PBEsol run on MnCo2Al [Fm-3m], +0.8% biaxial strain in the (110) plane finished: magnetic moment = 1.00 Bohr magnetons per atom; vs experiment: unstrained MnCo2Al (Fm-3m): saturation moment per atom = 1.01 μB (bulk)
BEEF-vdW run on CoRh2Se4 [C2/m] finished: magnetic moment = 0.12 Bohr magnetons per atom
PBEsol+U+SOC run on Eu [P63/mmc] finished: magnetic moment = 7.50 Bohr magnetons per atom
r2SCAN run on Mn2Fe3Pt3 [R3m] finished: magnetic moment = 0.00 Bohr magnetons per atom